Calculated properties

According to HSE06, a ZrTi2Nb6(010) slab (C2/m, monoclinic) (film 6.9 angstroms in thickness) (remark: doubtful: it includes the strain energy of another functional's geometry) has a surface energy σ of 2.03 J m-2. At the HSE06 level, a FeRh2Al3(110) slab (P4/mmm, tetragonal) (film 6.2 angstroms in thickness) (remark: doubtful: it includes the strain energy of another functional's geometry) shows a surface energy σ of 1.69 J m-2. According to SevenNet-l3i5 (machine-learned potential), a CaZrNi2Sb2(11-20) slab (R3m, rhombohedral) (film 4.3 angstroms in thickness) has a surface energy σ of 1.03 J m-2. At the PET-MAD-S 1.6 (machine-learned potential) level, the (11-20) surface of Hg2Zn3SeTe4 (R3m) (8.7 Å film) shows a surface energy σ of 0.27 J m-2. At the r²SCAN level, the (11-20) surface of Ir2RhCo3 (P3m1) (7.9 Å film) (remark: doubtful) shows a surface energy σ of 2.55 J m-2. At the PET-OMAD-S (machine-learned potential) level, the (11-20) surface of SrZn2 (P6/mmm) (11.1 Å film) shows a surface energy σ of 0.71 J m-2. According to PET-OMat-S (machine-learned potential), a Zn2SnSiAs4(100) slab (I-42m, tetragonal) (film 11.4 angstroms in thickness) has a surface energy σ of 0.67 J m-2. At the PET-OMAD-S (machine-learned potential) level, a Ti8Ir2Ga(110) slab (C2/m, monoclinic) (film 4.1 angstroms in thickness) shows a surface energy σ of 2.15 J m-2. According to BEEF-vdW, the (110) surface of Y4RuCu3 (P4/mmm) (7.2 Å film) (remark: doubtful: it includes the strain energy of another functional's geometry) has a surface energy σ of 1.23 J m-2. At the r2SCAN+rVV10 level, a Rh2Zn(001) slab (I4/mmm, tetragonal) (film 21.9 angstroms in thickness) (remark: doubtful: it includes the strain energy of another functional's geometry) shows a surface energy σ of 3.13 J m-2. At the LDA level, an ordered Rb0.2Na0.8I(010) slab (C2/m, monoclinic) (film 6.9 angstroms in thickness) (remark: doubtful: it includes the strain energy of another functional's geometry) shows a surface energy σ of 0.29 J m-2. According to optB88-vdW, the (110) surface of Cs2SeCl6 (Fm-3m) (7.3 Å film) (remark: doubtful: it includes the strain energy of another functional's geometry) has a surface energy σ of 0.26 J m-2. According to rev-vdW-DF2, a TiNbGe2Si2(100) slab (C2, monoclinic) (film 8.5 angstroms in thickness) (remark: doubtful: it includes the strain energy of another functional's geometry) has a surface energy σ of 1.89 J m-2. At the LDA level, a LaNi2SnP(100) slab (P4/nmm, tetragonal) (film 10.6 angstroms in thickness) (remark: doubtful: it includes the strain energy of another functional's geometry) shows a surface energy σ of 1.35 J m-2. At the PBEsol level, a NaSO4(001) slab (P-1, triclinic) (film 5.8 angstroms in thickness) shows a surface energy σ of 0.21 J m-2. According to r²SCAN, a Cd3ZnSe3Te(010) slab (Cm, monoclinic) (film 4.3 angstroms in thickness) has a surface energy σ of 0.25 J m-2. At the PBEsol level, the (11-20) surface of NiCuAl2 (R3m) (8.2 Å film) shows a surface energy σ of 1.44 J m-2. At the AM05 level, a LaPdCuSn2(010) slab (P2_1/m, monoclinic) (film 8.9 angstroms in thickness) (remark: doubtful: it includes the strain energy of another functional's geometry) shows a surface energy σ of 1.16 J m-2. At the HSE06 level, the (10-10) surface of BaSr (P-3m1) (14.7 Å film) (remark: doubtful: it includes the strain energy of another functional's geometry) shows a surface energy σ of 0.32 J m-2. According to r²SCAN, the (110) surface of ZrTiCu (I4mm) (8.6 Å film) has a surface energy σ of 1.99 J m-2. According to r²SCAN, an In3Al2P4As(100) slab (C2, monoclinic) (film 13.6 angstroms in thickness) has a surface energy σ of 1.55 J m-2. According to PBEsol, a VHfNbC3(11-20) slab (P3m1, trigonal) (film 9.4 angstroms in thickness) has a surface energy σ of 3.47 J m-2. According to r2SCAN+SOC, the (001) surface of MgHfSb (P4/nmm) (7.3 Å film) has a surface energy σ of 0.60 J m-2. At the vdW-DF2 level, a ScTi2Co3(101) slab (P4/mmm, tetragonal) (film 11.3 angstroms in thickness) (remark: doubtful: it includes the strain energy of another functional's geometry) shows a surface energy σ of 1.90 J m-2. According to r2SCAN+D3(BJ), the (010) surface of Ca2GaGeAs (P21/m) (4.1 Å film) (remark: doubtful: it includes the strain energy of another functional's geometry) has a surface energy σ of 0.80 J m-2. According to PET-OMat-S (machine-learned potential), the (010) surface plane of dimolybdenum carbide (Mo2C) (Pnnm, orthorhombic) (film 13.0 angstroms in thickness) has a surface energy σ of 2.80 J m-2. At the r²SCAN level, an Y3Pd3Ag2(10-11) slab (P6_3/mcm, hexagonal) (film 4.4 angstroms in thickness) shows a surface energy σ of 1.15 J m-2. According to PBEsol, a BaMg2As2(100) slab (I4/mmm, tetragonal) (film 8.6 angstroms in thickness) has a surface energy σ of 0.91 J m-2. At the HSE06 level, a MgZn3SSe3(11-20) slab (P3m1, trigonal) (film 9.9 angstroms in thickness) shows a surface energy σ of 0.33 J m-2. At the HSE06 level, a Ga4NP2Sb(11-20) slab (P3m1, trigonal) (film 7.6 angstroms in thickness) (remark: doubtful: it includes the strain energy of another functional's geometry) shows a surface energy σ of 0.12 J m-2. At the vdW-DF-cx level, the (100) surface of TiIrCoGe (I-4m2) (3.8 Å film) (remark: doubtful: it includes the strain energy of another functional's geometry) shows a surface energy σ of 2.45 J m-2. According to HSE06, the (10-11) surface plane of geikielite (magnesium titanate) (film 16.7 angstroms in thickness) has a surface energy σ of 1.40 J m-2.